Calculated properties

| formula | system | method | remark | thermochemical threshold energy at 0 K [eV] |
|---|---|---|---|---|
| gas-phase ion-pair formation e⁻ + HNMe2 → CH2NHMe⁺ + H⁻ + e⁻ | parent molecule: dimethylamine | r2SCAN-D4//ωB97X-D3(BJ) | not checked against measurements | 9.00 |
| gas-phase dissociative electron attachment e⁻ + MoO2Cl(NMe2) → MoO2Cl + NMe2⁻ | - | PBE0-D3(BJ)//ωB97X-D3(BJ) | not checked against measurements | 3.21 |
| the gas-phase dissociative ionization e⁻ + CoCl2(NMe3) → CoCl2⁺ + NMe3 + 2 e⁻ | - | r2SCAN-D4//ωB97X-D3(BJ) | not checked against measurements | 11.29 |
| the gas-phase dissociative ionization e⁻ + ZrF(NMe2) → ZrF⁺ + NMe2 + 2 e⁻ | - | PBE0-D3(BJ)//ωB97X-D3(BJ) | not checked against measurements; a ground state's spin is unsure | 10.54 |